DFT results

formula & space group & system & theory & result \\
\hline
orthorhombic Au2(SeO3)2(SeO4) & Cmc2_1 & - & r2SCAN and r2SCAN+rVV10 & total (electronic + ionic) dielectric constant 6.9 \\
tetragonal ordered BeTe0.5S0.5 & I-42d & hole-type charge carriers & HSE06 + SOC & Seebeck coefficient at 900 K and a carrier concentration of 1e+18 cm⁻³ 692 μV/K; Seebeck coefficient at 900 K and a carrier concentration of 1e+19 cm⁻³ 495 μV/K; Seebeck coefficient at 900 K and a carrier concentration of 1e+20 cm⁻³ 305 μV/K; Seebeck coefficient at 900 K and a carrier concentration of 1e+21 cm⁻³ 147 μV/K \\